First-principles data

formula	system	theory	remark	average inverse relaxation time for phonon-defect scattering at 2 THz (mass term only) [ns⁻¹]	average inverse relaxation time for phonon-defect scattering at 3 THz (mass term only) [ns⁻¹]	average inverse relaxation time for phonon-defect scattering at 4 THz (mass term only) [ns⁻¹]	average inverse relaxation time for phonon-defect scattering at 6 THz (mass term only) [ns⁻¹]	average inverse relaxation time for phonon-defect scattering at 8 THz (mass term only) [ns⁻¹]	average inverse relaxation time for phonon-defect scattering at 12 THz (mass term only) [ns⁻¹]
2H-aluminium nitride	chromium dopant on an aluminum site, 1 × 10^20 defects per cm^3, each with charge -1 and 4 unpaired electrons, no phonon scattering by free carriers	HSE06 (partly with r²SCAN force constants) + T-matrix and Boltzmann transport	the same calculation in r2SCAN missed its lab check on dopants that give free carriers; leaves out scattering by the defect's spin or reorientation	0.11	0.65	2.7	37	47	37